Computed values

At the GGA-PBEsol level, a (001) slab of rock salt yttrium arsenide (Fm3̄m) (11.7 Å film) shows a work function φ of 4.06 eV.